Computed values

Compound; Symmetry; System; Method; Remark; Result
Zn-site-doped ZnSe (F-43m) with 6.9×10²⁰ Li atoms per cm³ (3.12% of that sublattice); -; periodic array of neutral dopants, at the undoped r2SCAN lattice, no spin-orbit coupling; HSE06 on r2SCAN geometries; not checked against measurements; rms hole–impurity matrix element times supercell volume at momentum transfer 0.55 Å⁻¹, 0.19 eV from the band edge 5 eV Å³
P-4m2 phase of Si₃Ge with bismuth substituted for 3.12% of its germanium atoms (3.8×10²⁰ dopants per cm³); -; ordered alloy, periodic array of neutral dopants, at the undoped r2SCAN lattice; r2SCAN meta-GGA; the same calculation in HSE06 missed its lab check; [m_opt(SOC) − m_opt(no SOC)]/m_opt(no SOC) for the rigid-band pristine host with the same number of electrons 0.0 %
silicon dangling bond with two Si neighbors and one O neighbor, near the interface between Si(001) and HfO₂; -; 0.6 Å into the Si from interface 2, the lower (001) face of Si against HfO2, total charge 0, reaction: Si-H + HF → Si-F + H2; r2SCAN meta-GGA; "one path at one site in one model; not checked against measurements"; "E_a (forward) 1.12 eV; reverse energy barrier 2.38 eV; reaction energy, ΔE -1.26 eV"
hydroxylated monoclinic HfO₂(1̄11) with 2.3 singly coordinated (terminal) OH, 2.3 bridging OH and 2.3 H₂O per nm²; -; reaction O-H* + ZnEt2 → O-ZnEt* + C2H6 (first ligand exchange), 1.31 nm² cell; r2SCAN+rVV10; not checked against measurements; "precursor-state adsorption energy before reaction (negative = bound) -1.15 eV; energy of the separated products relative to the separated reactants, at the best site found -2.01 eV"
amorphous In-Zn oxide (In:Zn = 5:1); -; "O atom (neighbours In at 2.22 Å (which has 6 O), In at 2.22 Å (5 O), In at 2.25 Å (6 O), In at 2.29 Å (5 O); 2.43 Å from the defect) at an O vacancy (charge +2; the missing O was bonded to 3 In; nearest metals In at 2.3 Å, In at 2.4 Å, In at 2.4 Å, In at 3.2 Å and In at 3.5 Å)"; HSE06 ΔSCF on r2SCAN geometries; "not checked against measurements; a learned potential made the glass; without the cell's charged background, about 0.2 eV higher per unit of positive charge"; E_B(O 1s) − ⟨E_B(O 1s, defect-free film)⟩ 0.35 eV
θ-CuAl₂ (112)[11̄0] STGB with interstitial N; -; 1.21 solute atoms per nm²; LAK + Landauer transport; "the same calculation in r2SCAN missed its lab check on pure metals' clean boundaries; may include another fault beside the boundary; a lower structure may exist; may not be converged"; "added area-specific resistance vs. the undoped boundary 0.162 fΩ m²; areal resistance 0.774 fΩ m²; mean electron reflectance 43.0 %; area-normalized Landauer conductance 0.5554 ×10¹⁵ S/m²"
Ge dangling bond backed by two Ge atoms and one Si atom near the interface of SiO₂ on Si₀.₂₅Ge₀.₇₅(001) at its own lattice constant; -; 0.5 Å into the Si0.25Ge0.75 from interface 2, total charge 0, reaction: Ge• + H2O → Ge-OH + H; HISS; "one path at one site in one model; the bonds that change differ from those named; the released atom ends up bonded, not free; may include a change elsewhere in the stack; not checked against measurements"; "E_TS − E(DB⁰) − E(H₂O, gas) 1.23 eV; final-state energy relative to the isolated neutral dangling bond and gas-phase H₂O 0.20 eV"
substitutional Si on an Al site near the amorphous Al₂O₃/amorphous InGa₃Zn₂O₈ interface; -; 5.0 Å into the amorphous Al2O3 from interface 2, at a site bonded to 5 O; HSE06 hybrid DFT; "one site in one model; shallow levels aren't counted"; stable charge state q for any E_F in the a-InGa₃Zn₂O₈ gap 1 e
SiO2 on GaN(1-100); -; "N atom (bonded to 4 Ga at 1.95 to 1.97 Å; 3.2 Å from the defect's centre; 3.5 Å into the GaN from the interface) at an N vacancy (charge 0; spin moment 1 μB; 4.4 Å into the GaN from the interface) in a stack"; HSE06 hybrid DFT; one small model of the interface; q_IAO(N) in the ground state -0.85 e
borosilicate glass with a 4:15 molar ratio of boron to silicon (model composition Si₃₀B₈O₇₂); -; reaction Si-O + HCl → Si-Cl + H-O of one molecule with one Si-O bond, at one 1.62 Å bond picked for a low transition state, with the attacked Si bonded to 4 O, and the leaving O to 2 Si at an angle of 127° to the bond; rev-vdW-DF2 on r2SCAN+rVV10 geometries; "the same calculation in r2SCAN+rVV10 missed its lab check on reaction energies; the glass is a bond-switching model"; ΔE_rxn (vs. free molecule + empty glass, negative = favourable) 0.65 eV
dissociation of adsorbed cyclo[CH(SiH)CHCHCHCH] into adsorbed Cp and adsorbed SiH on Mo/Si-terminated tetragonal MoSi₂(110); -; -; optB88-vdW//rev-vdW-DF2; not checked against measurements; surface reaction energy ΔE, each adsorbate in its own cell 0.06 eV
C; #194; graphitic structure, in shear on (10-10) along [-12-10], other stresses relaxed; rev-vdW-DF2; past the first instability in r2SCAN+rVV10; "shear force per unit deformed area at 21% shear strain 83.9 GPa; shear force per unit deformed area at 22.8% shear strain 89.7 GPa; shear force per unit deformed area at 24.5% shear strain 95.0 GPa; shear force per unit deformed area at 28% shear strain 104.1 GPa; shear force per unit deformed area at 31.5% shear strain 107.7 GPa; shear force per unit deformed area at 35% shear strain 106.5 GPa"
diffusion of Cl along the Cu(111)–β-Si₃N₄(0001) coincidence boundary; -; matched at 9:1 surface cells, rotated by 0°, Si3N4 strained by -0.3% and -0.3%; DFT (PBEsol); "the same calculation in r2SCAN missed its lab check; an idealized interface"; "migration barrier of the Cl_Cu–V_Cu complex in the [1̄01] direction 1.49 eV; migration barrier of the Cl_Cu–V_Cu complex in the [12̄1] direction 1.49 eV"
a 3-atom W cluster on hydroxylated α-Al2O3(0001), with 15.3 bridging OH per nm²; -; lowest form found, unreacted with the surface; DFT (PBEsol); "the same calculation in r2SCAN+rVV10 missed its lab check; the intact adatom is only metastable; rests on an intact structure that is metastable against reacting with the surface"; island binding energy per atom with respect to well-separated adatoms (> 0 if bound) 3.32 eV
aqueous-phase addition reaction [WO₄]²⁻ + C₇H₆O₃ → [WO₂(C₇H₄O₃)(OH)₂]²⁻; -; ligand, in any protonation state: salicylate; r2SCAN-D4/SMD//B3LYP-D4 with no outer waters; not checked against measurements, and ωB97M-V/SMD's mean absolute error on binding constants is 9.3 log units; logarithm of the equilibrium constant (log_10 K) at 25 °C 4.2
amorphous In-Ga oxide (In:Ga = 1:2); -; O atom (of those within 4 Å) whose 1s level changes most at an O vacancy (charge +2); HSE06 ΔSCF on r2SCAN geometries; "not checked against measurements; a learned potential made the glass; without the cell's charged background, about 0.2 eV higher per unit of positive charge; some sites include a lasting rearrangement of the glass"; mean core-level binding-energy shift ΔE_B of O 1s (16 sites bonded to 1 In and 2 Ga, zero at the O average of the defect-free film) 0.35 eV
transition state for conversion of SnCl₄ and PH₃ into Sn(PH₂)Cl₃ and HCl by homogeneous vapor-phase protonolysis; -; singlet path; ωB97X-D3(BJ); -; "length of the forming H–Cl bond 1.66 angstrom; MBO of the forming H–Cl bond 0.37"
TaN(100) (cubic, clean, distorted); -; "N atom (bonded to 2 C and Sn; N-C 1.45 Å, N-Sn 2.07 Å) of intact adsorbed Sn(NMe2)4, coverage 0.65 per nm²"; r2SCAN ΔSCF on r2SCAN+rVV10 geometries; "not checked against measurements; the thin slab distorts; the surface is metastable, as it has a lower form; the slab is probably too thin, so it may be 0.4 eV off; at best metastable, as a reacted form is lower"; ΔE_B(N 1s), initial-state part (vs. N bound to 2 C and Sn in gas-phase Sn(NMe2)4, adsorbate-free surface WF added) 0.40 eV
fluorinated anatase TiO2(101), with 5.2 terminal F and 5.2 bridging F per nm²; -; "I atom (in H2ISi; bonded to Si) of reacted SiH2I2 (split into FH2ISi (with F from the slab, with no bond to the surface) and I (on Ti)), coverage 0.86 per nm²"; PBEsol ΔSCF on r2SCAN+rVV10 geometries; "not checked against measurements; other products may be lower"; I 3d5/2 binding energy shift relative to I bonded to Si in gas-phase SiH₂I₂ -0.55 eV
elementary step N₂H₄(ad) → NH₂NH(ad) + H(ad) on acac-modified Rh(211) (ligand density 1.7 nm⁻²); -; 1.78 nm² cell, acac: acetylacetonate; harmonic transition-state theory on RPBE//rev-vdW-DF2; any barrier to entering the layer is left out; common logarithm of the reaction probability per surface collision from the gas phase at 300 °C, layer blocking not included -3.9
β-Ga2O3; C2/m; Fe on Ga's site next to Zn on Ga's site, charge -1, spin 5/2, on the Ga site with 4 O at a mean 1.84 Å and the Ga site with 6 O at a mean 2.00 Å, about C1 symmetry, nucleus: O with 2 Ga at 1.83 Å and 1 Fe at 1.97 Å, 1.97 Å from the atom with the most spin; r2SCAN on HSE06 geometries; -; "¹⁷O quadrupole coupling constant 5.75 MHz; ∫(ρ↑ − ρ↓) dV over the atom's Voronoi cell 0.114 electrons"
NH₃-assisted H₂O₂ oxidation of the Si–H bond in SiH₂(SiH₃)-H in water (Si cluster model); -; 3 further explicit waters, etchant at 1 mol/L, its parts already together, multistep oxidation; ωB97M-V/SMD//B3LYP-D4; this method missed its lab check; "E_el(reactant complex) − E_el(separated reactants) -21.9 kJ/mol; relative electronic energy of TS1 (Si–O bond forming, separated reactants = 0) 2.0 kJ/mol; ΔE_elec of the intermediate (adduct) vs. separated reactants -3.5 kJ/mol; TS2 electronic energy relative to separated reactants (H-O forms, Si-H breaks, O-O breaks) 57.6 kJ/mol; electronic energy of the product complex relative to the isolated reactants -445.8 kJ/mol"
gallium zinc oxide (amorphous, 5 Ga per 1 Zn); -; "O atom (bonded to 2 Ga and 2 Zn; 3.95 Å from the defect) at an O vacancy with one H 2.9 Å away (charge -1; as H on metal; the missing O was bonded to 3 Ga; the metals nearest to the vacant site are Ga at 1.5 Å, Ga at 1.6 Å, Ga at 2.1 Å, Ga at 3.1 Å and Ga at 3.5 Å)"; LAK on r2SCAN geometries; "such values missed their lab check; a learned potential made the glass; metals trap two of the electrons"; ¹⁷O quadrupolar coupling constant C_Q -3.31 MHz
Mo3Si; Pm-3n; free-standing 0.64 nm diameter [110] nanowire, 15 atoms per repeat, as Mo11Si4, 300 K, current along the wire; RPBE on rescaled r2SCAN geometries; "not checked against measurements; functionals differ widely on its moments; its moments gain little, and may vanish with more k-points"; "ballistic conductance at E − E_F = -0.2 eV 1.22 G₀; ballistic conductance at E − E_F = -0.1 eV 1.28 G₀; ballistic conductance at E − E_F = +0.1 eV 1.75 G₀; ballistic conductance at E − E_F = +0.2 eV 1.04 G₀"